| Crystal | Symmetry | Theory | E_form [eV per atom] | experiment |
|---|---|---|---|---|
| LaBiO2Te | I4mm | r2SCAN+rVV10 | -2.17 | - |
| SmIrIn | Pnma | r²SCAN | -0.79 | - |
| GeIr2O6 | P42/mnm | r²SCAN | -1.19 | - |
| Ba3Zr2S7 | P21/m | r2SCAN+rVV10 | -2.20 | - |
| LaVO3 | Pnma | r²SCAN | -3.29 | - |
| Fe5Si3 | Cmmm | r²SCAN | -0.21 | Fe5Si3 (P63/mcm): formation enthalpy -244.8 kJ/mol |
| CuPt14TcO16 | P-1 | r²SCAN | -0.47 | - |
| Sr3GeSi2O9 | C2/c | r2SCAN+rVV10 | -3.06 | - |